Calculated properties

[r2SCAN meta-GGA] Ba3SrSc2Nb2O11 (space group P4/mmm, no. 123): enthalpy of formation = -3.27 eV/atom